| crystal | system | functional | remark | infrared intensity I_⊥ (per cell, field perpendicular to the surface plane) [km/mol] |
|---|---|---|---|---|
| hydroxylated (101) face of α-cristobalite SiO₂ with 4.9 OH nm⁻² present as single silanols | band of the bend of OH bonded to Si (mixed with the skeletal bend at CH bonded to two C and Hf; the lower in wavenumber of 2 such; one mode per cell) at the reacting site after the step O-H* + Hf(MeCp)2Me(OMe) → O-Hf(MeCp)2(OMe)* + CH4, cell area 1.6 nm² | r²SCAN+rVV10 | not checked against measurements; the product may have lower forms | 24 |